compound  symmetry  method  shear modulus μ [GPa]  Young's modulus [GPa]  Poisson's coefficient ν  crystallographic density Dx [g/cm3]  bulk modulus of elasticity [GPa]  universal anisotropy index (5G_V/GR + KV/KR − 6)
C4H5O4NS  P-1  r2SCAN+rVV10  6.2  16.2  0.30  1.87  13.2  4.2